First-principles data

According to r2SCAN with HSE06 band edges, Li_i in ReO3-type ScF3 (under the most favorable growth conditions for the defect) (remark: further charges may be stable) has a formation energy with Fermi level in mid gap of -2.26 eV.
At the r2SCAN+rVV10 with HSE06 band edges level, Li on Ca's site in SrCa3Te4 (Cmmm) (site 4f at 0.25 0.25 0.5, in the growth that favours it most) (remark: further charges may be stable) shows a formation energy with Fermi level in mid gap of 0.05 eV.
According to r2SCAN with HSE06 band edges, interstitial Mg in MgO (Fm-3m) (in the growth that favours it most) (remark: further charges may be stable) has a formation energy with Fermi level in mid gap of 5.67 eV.
According to r2SCAN+rVV10 with HSE06 band edges, P_Si in Cd2SnSiAs4 (I-4, #82) (under the most favorable growth conditions for the defect) has a formation energy with Fermi level in mid gap of 0.79 eV.